1. zincite (ZnO), vacancy on the O sublattice, neutral, 1e20 defects/cm³: r2SCAN + T-matrix and Boltzmann transport (remark: this method missed its lab check; a lower structure may have been missed; this charge state may not be the stable one) phonon thermal conductivity normal to the c-axis at room temperature 32.1 W/m-K, lattice thermal conductivity along the c axis at room temperature 35.8 W/m-K
2. w-AlN, Li<sub>Al</sub> defect, charge -2, no free-carrier scattering, averaged over directions: PBEsol (partly with r2SCAN force constants) + T-matrix and Boltzmann transport (remark: the same calculation in r2SCAN missed its lab check on dopants that give free carriers; the defect's scattering is probably a little low) κ<sub>ph</sub> (T = 300 K, n<sub>def</sub> = 1 × 10¹⁷ cm⁻³) 312 W/m-K, phonon thermal conductivity at room temperature and a defect density of 1 × 10¹⁸ cm⁻³ 310 W/m-K, k<sub>L</sub> (300 K, defect conc. 1e19 cm⁻³) 292 W/m-K, lattice heat conductivity for 1 × 10²⁰ defects per cubic centimetre at room temperature 200 W/m-K, lattice part of the thermal conductivity at room temperature with 1 × 10²¹ defects per cm³ 76.6 W/m-K
3. C in Fd-3m, cubic, Si<sub>C</sub> defect, neutral, 1e20 defects/cm³: r2SCAN + T-matrix and Boltzmann transport (remark: this method missed its lab check) κ<sub>lat</sub> at room temperature with the defects modeled as pure mass disorder 1050 W/m-K, LTC at room temperature with the defect modelled solely by changes in interatomic force constants 1260 W/m-K
4. β-Si<sub>3</sub>N<sub>4</sub>, Hf<sub>Si</sub> defect, neutral, averaged over directions: HSE06 (partly with r2SCAN force constants) + T-matrix and Boltzmann transport (remark: the same calculation in r2SCAN missed its lab check; this method makes the pure crystal's conductivity far too high) κ<sub>ph</sub> (T = 300 K, n<sub>def</sub> = 1 × 10¹⁷ cm⁻³) 202 W/m-K, phonon thermal conductivity at room temperature and a defect density of 1 × 10¹⁸ cm⁻³ 188 W/m-K, k<sub>L</sub> (300 K, defect conc. 1e19 cm⁻³) 135 W/m-K, lattice heat conductivity for 1 × 10²⁰ defects per cubic centimetre at room temperature 56.2 W/m-K
5. α-Ga<sub>2</sub>O<sub>3</sub>, Sb<sub>Ga</sub> defect, charge +2, no free-carrier scattering, 1e20 defects/cm³, averaged over directions: PBEsol (partly with r2SCAN force constants) + T-matrix and Boltzmann transport (remark: the same calculation in r2SCAN missed its lab check on dopants that give free carriers) κ<sub>lat</sub> at room temperature with the defects modeled as pure mass disorder 14.6 W/m-K
6. 3C-SiC in F-43m, cubic, N<sub>i</sub> defect, neutral, 1 unpaired electron, 1e20 defects/cm³: PBEsol (partly with r2SCAN force constants) + T-matrix and Boltzmann transport (remark: the same calculation in r2SCAN missed its lab check; leaves out scattering by the defect's spin or reorientation; may not be converged in the phonon mesh; from a small supercell, whose images affect the defect strongly; rough, as its distortion may be an artifact of one k-point) κ<sub>L</sub> (300 K, boundary MFP 20 nm) 29.7 W/m-K, κ<sub>L</sub> (300 K, boundary MFP 100 nm) 63.6 W/m-K, κ<sub>L</sub> (300 K, boundary MFP 1000 nm) 101 W/m-K
7. periclase (MgO), Ga<sub>Mg</sub> defect, charge +1, no free-carrier scattering, 1e20 defects/cm³: r2SCAN + T-matrix and Boltzmann transport (remark: this method missed its lab check on dopants that give free carriers; the defect's scattering is probably a little low) LTC at room temperature with the defect modelled solely by changes in interatomic force constants 50.9 W/m-K
8. cubic BAs, H<sub>As</sub> defect, charge -1, 1 unpaired electron, H relaxed off the site, no free-carrier scattering, 1e20 defects/cm³: HSE06 (partly with r2SCAN force constants) + T-matrix and Boltzmann transport (remark: the same calculation in r2SCAN missed its lab check on dopants that give free carriers; leaves out scattering by the defect's spin or reorientation) κ<sub>L</sub> (300 K, boundary MFP 20 nm) 16.4 W/m-K, κ<sub>L</sub> (300 K, boundary MFP 100 nm) 35.3 W/m-K, κ<sub>L</sub> (300 K, boundary MFP 1000 nm) 58.4 W/m-K
9. zincblende Ge<sub>0.5</sub>Si<sub>0.5</sub>, Zr<sub>Ge</sub> defect, ordered model, neutral, Zr relaxed off the site: HSE06 (partly with r2SCAN force constants) + T-matrix and Boltzmann transport (remark: the same calculation in r2SCAN missed its lab check; from a small supercell, whose images affect the defect strongly; the real, disordered material conducts heat much less well) κ<sub>ph</sub> (T = 300 K, n<sub>def</sub> = 1 × 10¹⁷ cm⁻³) 132 W/m-K, phonon thermal conductivity at room temperature and a defect density of 1 × 10¹⁸ cm⁻³ 126 W/m-K, k<sub>L</sub> (300 K, defect conc. 1e19 cm⁻³) 95.4 W/m-K, lattice heat conductivity for 1 × 10²⁰ defects per cubic centimetre at room temperature 43.3 W/m-K, lattice part of the thermal conductivity at room temperature with 1 × 10²¹ defects per cm³ 14.6 W/m-K
10. zincblende GaAs, Mo<sub>Ga</sub> defect, charge +1, 2 unpaired electrons, no free-carrier scattering: HSE06 (partly with r2SCAN force constants) + T-matrix and Boltzmann transport (remark: the same calculation in r2SCAN missed its lab check on dopants that give free carriers; the defect's scattering is probably a little low; leaves out scattering by the defect's spin or reorientation; from a small supercell, whose images affect the defect strongly) κ<sub>ph</sub> (T = 300 K, n<sub>def</sub> = 1 × 10¹⁷ cm⁻³) 46.2 W/m-K, phonon thermal conductivity at room temperature and a defect density of 1 × 10¹⁸ cm⁻³ 46.0 W/m-K, k<sub>L</sub> (300 K, defect conc. 1e19 cm⁻³) 44.0 W/m-K, lattice heat conductivity for 1 × 10²⁰ defects per cubic centimetre at room temperature 33.3 W/m-K, lattice part of the thermal conductivity at room temperature with 1 × 10²¹ defects per cm³ 15.5 W/m-K
11. bixbyite In2O3 in Ia-3, Si on In's site, S6-symmetric In site, charge +1, no free-carrier scattering, 1e20 defects/cm³: HSE06 (partly with r2SCAN force constants) + T-matrix and Boltzmann transport (remark: the same calculation in r2SCAN missed its lab check on dopants that give free carriers; the defect's scattering is probably a little low) LTC at room temperature with the defect modelled solely by changes in interatomic force constants 12.1 W/m-K
12. ZnInGaO4 in R3m, Nb on Ga's site, ordered model, charge +2, no free-carrier scattering, 1e20 defects/cm³, averaged over directions: PBEsol (partly with r2SCAN force constants) + T-matrix and Boltzmann transport (remark: the same calculation in r2SCAN missed its lab check on dopants that give free carriers; the defect's scattering is probably a little low; the real, disordered material conducts heat much less well) κ<sub>L</sub> (300 K, boundary MFP 20 nm) 4.86 W/m-K, κ<sub>L</sub> (300 K, boundary MFP 100 nm) 8.51 W/m-K, κ<sub>L</sub> (300 K, boundary MFP 1000 nm) 14.6 W/m-K
13. zincblende InP, B<sub>i</sub> defect, charge +1, no free-carrier scattering, 1e20 defects/cm³: HSE06 (partly with r2SCAN force constants) + T-matrix and Boltzmann transport (remark: the same calculation in r2SCAN missed its lab check on dopants that give free carriers; the defect's scattering is probably a little low) κ<sub>L</sub> (300 K, boundary MFP 20 nm) 3.68 W/m-K, κ<sub>L</sub> (300 K, boundary MFP 100 nm) 7.22 W/m-K, κ<sub>L</sub> (300 K, boundary MFP 1000 nm) 12.5 W/m-K
14. α-Ge, Re<sub>Ge</sub> defect, charge -1, no free-carrier scattering, 1e20 defects/cm³: PBEsol (partly with r2SCAN force constants) + T-matrix and Boltzmann transport (remark: the same calculation in r2SCAN missed its lab check on dopants that give free carriers; the host's gap nearly or wholly closes in this functional) κ<sub>L</sub> (300 K, boundary MFP 20 nm) 5.68 W/m-K, κ<sub>L</sub> (300 K, boundary MFP 100 nm) 10.3 W/m-K, κ<sub>L</sub> (300 K, boundary MFP 1000 nm) 17.2 W/m-K
15. monoclinic HfO<sub>2</sub> in P2<sub>1</sub>/c, monoclinic, In<sub>Hf</sub> defect, charge -1, no free-carrier scattering, averaged over directions: HSE06 (partly with r2SCAN force constants) + T-matrix and Boltzmann transport (remark: the same calculation in r2SCAN missed its lab check on dopants that give free carriers; the defect's scattering is probably a little low; the host's anharmonic force constants fit less well than usual) κ<sub>ph</sub> (T = 300 K, n<sub>def</sub> = 1 × 10¹⁷ cm⁻³) 13.1 W/m-K, phonon thermal conductivity at room temperature and a defect density of 1 × 10¹⁸ cm⁻³ 13.0 W/m-K, k<sub>L</sub> (300 K, defect conc. 1e19 cm⁻³) 13.0 W/m-K, lattice heat conductivity for 1 × 10²⁰ defects per cubic centimetre at room temperature 12.4 W/m-K, lattice part of the thermal conductivity at room temperature with 1 × 10²¹ defects per cm³ 9.27 W/m-K
16. wurtzite GaN in P63mc, K on Ga's site, charge -2, no free-carrier scattering, 1e20 defects/cm³, averaged over directions: PBEsol (partly with r2SCAN force constants) + T-matrix and Boltzmann transport (remark: the same calculation in r2SCAN missed its lab check on dopants that give free carriers; the defect's scattering is probably a little low) κ<sub>L</sub> (300 K, boundary MFP 20 nm) 15.1 W/m-K, κ<sub>L</sub> (300 K, boundary MFP 100 nm) 31.2 W/m-K, κ<sub>L</sub> (300 K, boundary MFP 1000 nm) 53.3 W/m-K